Computed values

Si(001)-(2×1) surface terminated with hydrogen except at the reaction site, band of the Si-O stretch of OH bonded to Si (mixed with the bend of OH bonded to Si; motion of the slab's own bonds; the lower in wavenumber of 2 such; one mode per cell) at the reacting site after the step H2O(g) → OH* + H* (at the two atoms of one dimer (bare Si and bare Ge)), 2.4 nm² cell by DFT-PBEsol (remark: not checked against measurements; the product may have lower forms) → IR intensity per cell from the dynamic dipole normal to the surface 86 km/mol
reaction Al(iPr-amd)Cl* → Al(iPr-amd)* + Cl* on Al/Cu-terminated η2-CuAl(001) (axes b < c < a), iPr-amd: N,N'-diisopropylacetamidinate by RPBE//rev-vdW-DF2 → forward activation barrier from the adsorbed reactant 0.58 eV
the reaction CH3CH2I* → C2H5* + I* on Mo(110) precovered with 2.3 (Cp) per nm², 1.75 nm² cell by harmonic transition-state theory on r2SCAN+rVV10//rev-vdW-DF2 (remark: the same calculation in rev-vdW-DF2 missed its lab check on clean surfaces' barriers; any barrier to entering the layer is left out) → log10 of the reactive sticking coefficient at 300 °C, neglecting site blocking by the layer 0.0
wurtzite AlN (P63mc), C on N's site next to Ge on Al's site, charge +1, spin 1/2, about Cs symmetry, nucleus: N with 4 Al at 1.89 to 1.91 Å, 3.02 Å from the atom with the most spin, mean of 2 alike by DFT-HSE06 → isotropic ¹⁴N hfcc 4.86 MHz, ¹⁴N anisotropic hyperfine constant b (A∥ = a + 2b) 2.89 MHz, ¹⁴N nuclear quadrupole coupling constant 0.28 MHz, asymmetry of the EFG tensor 0.45, Voronoi spin population of the atom 0.052 electrons, s-projected spin magnetization within the atom's PAW sphere 0.003 electrons
reaction Ru(cymene)(chd)* → Ru(chd)* + cymene* on Ru(0001) precovered with 5.0 O per nm², 1.59 nm² cell, chd: 1,3-cyclohexadiene, cymene: p-cymene by rev-vdW-DF2 (remark: DFT didn't follow the whole path) → transition-state Ru–C bond length for the bond being broken 2.40 Å, imaginary frequency of the transition state (magnitude, rigid slab) 53 cm-1, net charge on the adsorbate at the saddle point (Bader partitioning) 0.12 e, zero-point energy contribution to the forward activation barrier -0.12 eV
freestanding (111)-oriented cubic fluorite CeO₂ (Fm-3m) film 5 cation layers thick, with 3 × (O replaced by NH) on each face per 51 Å² cell by r2SCAN on r2SCAN+rVV10 geometries (remark: not checked against measurements; sensitive to the arrangement of H) → absolute value of the vacuum-level discontinuity across the film 0.00 eV
oxidative-addition intermediate in the homogeneous gas reaction between IrCl₃ and SiH₂Cl₂ that produces IrH(SiHCl₂)Cl₃, triplet, with both the old and the new bonds by PBE0-D3(BJ)//ωB97X-D3(BJ) (remark: not checked against measurements; strong spin-orbit coupling is left out) → ΔH_298 with respect to the isolated reactants -83.2 kJ mol⁻¹
fluorinated anatase TiO2(001), with 4.7 terminal F per nm², recoil ejection of Ti from the surface, kick along the outward normal to the Ti atom, which has 5 Ti-O bonds to the surface and lies 1.67 Å below the highest atom, 1.28 nm² cell at 0 K by r2SCAN molecular dynamics (remark: not checked against measurements; the free atom's calculated spin isn't the real one's) → estimated outward translational kinetic energy of emitted TiO₂ far from the surface, given a recoil of 15.93 eV 0.19 eV, estimated outward translational kinetic energy of emitted TiO₂ far from the surface, given a recoil of 17.03 eV 1.18 eV, estimated outward translational kinetic energy of emitted TiO₂ far from the surface, given a recoil of 21.62 eV 4.72 eV, estimated outward translational kinetic energy of emitted TiO₂ far from the surface, given a recoil of 30.86 eV 9.76 eV
thermal ALD of CuAl2 on Al/Cu-terminated θ-CuAl2(101) from [Cu(Me-amd)]2, then Al(CH3)2Cl, then H2, doses: 10 Pa for 2 s then 100 Pa for 10 s then 100 Pa for 10 s, with 5 s purges, Me-amd: N,N'-dimethylacetamidinate by a mean-field microkinetic model on RPBE//rev-vdW-DF2 (worse than guessing on published processes) (remark: this model missed its lab check; growth from the precursor alone may be false; the precursor already loosens a ligand as it lands; the model has no sink for the precursor's carbon, so any that stays limits growth; saturation is unsure, as dense layers rebuild the surface; unlimited, CVD-like growth from an endless supply of gas, off the film's composition, with solid C favoured; the amount may depend on the film's assumed reach) → net Al atom uptake per ALD cycle at 400 °C 110 atoms/nm², net Cu atom uptake per ALD cycle at 400 °C 100 atoms/nm²
aminated m-HfO₂(001) surface with bridging NH₂ and bridging OH coverages of 3.8 and 3.8 nm⁻², respectively, O atom (in CHO2; bonded to C, and to Hf of the surface) of reacted HCOOH (split into CHO2 (on Hf) and H (on N)), coverage 0.95 per nm² by PBEsol ΔSCF on r2SCAN+rVV10 geometries (remark: its lab check passed, but had no case like this; the surface is metastable, as it has a lower form; other products may be lower) → O 1s core-level binding energy (CLBE, from the surface's pre-adsorption vacuum level, aligned to one measured peak) 537.08 eV, O 1s CLS relative to the substrate component 2.26 eV
vapor-phase conversion of TiH₃F and BH₃ into TiH₄ and BH₂F by exchange of ligands by ωB97X-D3(BJ) → length of the newly formed Ti–H bond in the first product 1.69 Å, Mayer bond order of the new Ti-H bond in the first product 0.97, Hirshfeld charge of Ti in the first product 0.57 e, B–F internuclear separation for the new bond in the second-listed product 1.32 Å, second-product Mayer bond order for the newly created B–F bond 1.21, Hirshfeld charge on B in the second product 0.26 e
parallel bilayer of H-WTe2 on GaS sliding from AbbA BcB to AbbA CaC stacking, sites lettered from the bottom, anions in capitals, strained to a common lattice by HSE06-D3(BJ) on r2SCAN+rVV10 geometries (remark: not checked against measurements) → change in the electrostatic potential rise from the vacuum below to the vacuum above 46.0 mV, switchable vertical polarization in 2D (half the absolute difference in areal dipole density between the two states) 0.204 pC/m
two-step thermal ALD of Rh on Rh(111), with a [RhCl(PF₃)₂]2 dose followed by a N₂H₄ dose, doses: 10 Pa for 2 s then 100 Pa for 10 s, with 5 s purges by a mean-field microkinetic model on r2SCAN+rVV10//rev-vdW-DF2 (worse than guessing on published processes) (remark: this model missed its lab check; the slab's lower magnetic state isn't used) → ALD window upper limit (scan range 50–400 °C) 300 °C
low-density a-InGaZnO₄ (ρ = 4.75 g/cm³), O atom (neighbours In at 2.08 Å (which has 4 O), In at 2.09 Å (5 O), In at 2.13 Å (3 O); 2.43 Å from the defect) at an O vacancy (charge 0; the missing O was bonded to 2 In and 1 Ga; nearest metals In at 1.5 Å, Ga at 1.7 Å, Zn at 2.5 Å, In at 2.7 Å and Ga at 3.0 Å) by LAK on r2SCAN geometries (remark: such values missed their lab check; a learned potential made the glass; includes a lasting rearrangement of the glass) → nuclear quadrupole coupling constant C_Q of ¹⁷O 4.95 MHz, asymmetry ηQ of the quadrupole coupling tensor 0.40
the reaction CoO(Me-amd)* → CoO* + Me-amd* on Co(0001), Me-amd: N,N'-dimethylacetamidinate by rev-vdW-DF2 (remark: the saddle has no imaginary mode on a rigid slab) → transition-state Co–N bond length for the bond being broken 2.77 Å, net charge on the adsorbate at the saddle point (Bader partitioning) -1.25 e, zero-point energy contribution to the forward activation barrier -0.03 eV
isolated La atom dissolved in borosilicate glass (B/Si = 4/15), Fermi level at mid-gap by HSE06 on r2SCAN geometries (remark: not checked against measurements; the glass is a bond-switching model) → equilibrium charge state 1 e
C (Fd-3m), Na on C's site, charge 0, spin 3/2, about Td symmetry, nucleus: Na with 12 C at 1.90 to 2.57 Å, part of the defect, 1.9 Å from the atom with the most spin by r2SCAN on HSE06 geometries (remark: the isotropic part lacks core polarization) → ²³Na isotropic hyperfine coupling constant -29.5 MHz, ²³Na axial hyperfine parameter b (with A∥ = a + 2b) 0.00 MHz
hexagonal La₂O₃ with a bare (0001) surface, C atom (in C4F3; bonded to 2 C, and to La of the surface) of reacted hexafluorobutadiene (split into 3 × F (on La) and C4F3 (on La and O)), coverage 0.83 per nm² by HSE06 ΔSCF on r2SCAN+rVV10 geometries (remark: not checked against measurements; other products may be lower; a little less sure, as it converged slowly) → C 1s CLS vs. gaseous C₄F₆ (C bonded to 2 C and F) -5.02 eV
rutile TiO₂ with 4 Ti replaced by V, plus 1 Ti vacancy, per 16 formula units, lowest arrangement found, stress-free, space group C2, the ideal rutile cell's axes a ≤ b by DFT-PBEsol (remark: not checked against measurements; functionals disagree on how polar it is; the cell is polar, so this may be a frozen ferroelectric's response; undoped rutile TiO2 comes out much too soft; includes local shifts around the defects) → P_ion (formal charges) 6.4 μC/cm2
beta-Si3N4 (P63/m), Ga on Si's site, neutral, 1 unpaired electron, averaged over directions by r2SCAN + T-matrix and Boltzmann transport (remark: this method missed its lab check; leaves out scattering by the defect's spin or reorientation; may not be converged in the phonon mesh; this method makes the pure crystal's conductivity far too high; a defect's relative effect may be much too large; sensitive to a small gap between the defect's levels) → n_defect for a 10% reduction in κL at room temperature 3.6e+18 cm^-3, n_defect for a 50% reduction in κL at room temperature 5.3e+19 cm^-3
the gas-phase dissociative ionization e⁻ + MnEt(CO)5 → Mn(CO)5⁺ + C2H5 + 2 e⁻ by ωB97M-V//ωB97X-D3(BJ) (remark: not checked against measurements) → minimum energy thermochemically required for the reaction at 0 K 8.90 eV
transition state of the gas-phase protolysis SnCl2 + CH3C(O)OH → Sn(CH3C(O)O)Cl + HCl, singlet path by ωB97X-D3(BJ) → d(H–Cl) of the forming bond 1.31 Å, Mayer bond order of the incipient H···Cl bond 0.88
a-GaZnO (Ga:Zn = 5:1), O atom (neighbours Ga at 1.82 Å (which has 4 O), Ga at 1.87 Å (4 O), Ga at 2.06 Å (5 O)), defect-free, quenched sample 3, 1 eV broadening, energy scale calibrated to ZnO's measured peak by r2SCAN with a full core hole (remark: such values missed their lab check; a learned potential made the glass) → rising-edge energy at 0.25 Mb in the O K-edge absorption spectrum 532.76 eV, O K-edge XAS intensity-weighted average energy (IWAE, 528–548 eV) 538.74 eV, X-ray absorption peak energy Ep (O K edge, 1st of 2 peaks) 534.6 eV, O K-edge absorption peak energy (2nd of 2 peaks) 536.9 eV
otherwise H-covered 2×1 surface of 3C-SiC(001), reaction C2H4(g) → C2H4* (addition to dangling bonds; one C atom bonds to the bare site) at a bare Si atom, a neighbouring Si bears H, 1.52 nm² cell by transition-state theory on ωB97M-V//r2SCAN+rVV10 (remark: r2SCAN+rVV10 missed its lab check on barriers) → decadic logarithm of the rate per available site in 1/s, from the gas phase over the barrier, at 1 Torr and 1100 °C 3.1, decadic logarithm of the rate per available site in 1/s, from the gas phase over the barrier, at 1 Torr and 1350 °C 3.2, decadic logarithm of the rate per available site in 1/s, from the gas phase over the barrier, at 1 Torr and 1600 °C 3.2
the aqueous cleavage of the Ge-O bond of GeH2(SiH3)-OH (a cluster model of SiGe) by water, 3 further explicit waters, in pure water, associative path by LC-ωPBE-D3(BJ)/SMD//B3LYP-D4 (remark: this method missed its lab check; the change with temperature is unreliable) → log10 of the pseudo-first-order Eyring rate constant per bond in s⁻¹ at 80 °C in pure water -3.8, log10 of the pseudo-first-order Eyring rate constant per bond in s⁻¹ at 160 °C in pure water -2.1
non-crystalline In–Ga–Zn oxide with [In]:[Ga]:[Zn] = 1:4:1, Ga atom (bonded to 5 O; to 4 O without the defect; 3.55 Å from the defect) at interstitial H (charge -1; as a hydroxyl; nearest metals Ga at 2.4 Å, Ga at 2.5 Å, Ga at 2.6 Å, Ga at 3.0 Å and In at 3.1 Å) by LAK on r2SCAN geometries (remark: such values missed their lab check; a learned potential made the glass; metals trap two of the electrons, and in HSE06 such forms are almost never as stable as charge +1) → ⁷¹Ga quadrupole coupling constant (C_Q) 15.0 MHz
a-GaZnO (Ga:Zn = 1:1), O atom (bonded to 1 Ga and 3 Zn; to 1 Ga and 2 Zn without the defect; 1.92 Å from the defect) at an O vacancy holding one H (charge -1; as H on metal; the missing O was bonded to 1 Ga and 3 Zn; nearest metals Zn at 1.7 Å, Zn at 1.9 Å, Ga at 2.2 Å, Zn at 2.6 Å and Ga at 3.2 Å) by DFT-r2SCAN (remark: not checked against measurements; a learned potential made the glass; metals trap two of the electrons; without the cell's charged background, about 0.2 eV higher per unit of positive charge; with the core hole its sign may differ) → O 1s binding energy shift without final-state effects, relative to the O average in the defect-free film 0.09 eV, initial-state oxygen 1s core-electron binding energy minus that of the same atom without the defect -0.06 eV
rhodium monosilicide (Pnma), random distribution of Cl on the Si sublattice, 6.0 per 100 lattice sites, or 12% of the Si sites by DFT-PBEsol (remark: a cell changed shape, which a film might not allow) → density 7.84 g cm⁻³, ΔV/V0 vs. the defect-free crystal with equal site count (uncertainty ≥ 0.5 percentage points) 3.4 %
MgO (Fm-3m), Na on Mg's site next to Na on Mg's site, charge -1, spin 1/2, about C2v symmetry, nucleus: Na with 6 O at 2.21 to 2.30 Å, part of the defect, 2.3 Å from the atom with the most spin, mean of 2 alike by DFT-HSE06 (remark: HSE06, which gave the structure, may spread the hole too far) → e²qQ/h for ²³Na 3.43 MHz, asymmetry of the EFG tensor 0.02, Voronoi spin population of the atom 0.003 electrons, s-projected spin magnetization within the atom's PAW sphere -0.001 electrons, net p-electron spin within the atom's projector augmented-wave sphere 0.001 electrons
the aqueous equilibrium [Sc(C2H7O7P2)(H2O)6]²⁺ ⇌ [Sc(C2H6O7P2)(H2O)5]⁺ + H2O + H⁺, ligand, in any protonation state: 1-hydroxyethane-1,1-diphosphonate by PBE0-D3(BJ)/SMD//B3LYP-D4 with no outer waters and a literature proton hydration energy (remark: the same calculation in ωB97M-V/SMD missed its lab check; the method's mean absolute error on like measurements is 4.1 log units) → acidity constant pK_a at 25 °C -5.3
h-boron nitride (P6₃/mmc), Al substitutional on B complexed with a missing N atom, at the measured lattice, charge 0, spin 1/2, about C2 symmetry, nucleus: B with 2 N at 1.43 Å, with the most spin, mean of 2 alike by DFT-HSE06 → boron-11 quadrupole coupling constant (QCC) 3.75 MHz, asymmetry of the EFG tensor 0.33, Voronoi spin population of the atom 0.339 electrons, s-projected spin magnetization within the atom's PAW sphere 0.053 electrons, net p-electron spin within the atom's projector augmented-wave sphere 0.153 electrons
a single Zn adatom on monolayer MoSe2 by transition-state theory on rev-vdW-DF2 with r2SCAN+rVV10's prefactor (remark: the same calculation in r2SCAN+rVV10 missed its lab check on barriers; only a scale, as the barrier is under 3 kT) → adatom hop rate per path along the easy diffusion direction at 25 °C 5e+11 s⁻¹, adatom hop rate per path along the easy diffusion direction at 100 °C 5.6e+11 s⁻¹, adatom hop rate per path along the easy diffusion direction at 250 °C 6.4e+11 s⁻¹, adatom hop rate per path along the easy diffusion direction at 400 °C 6.8e+11 s⁻¹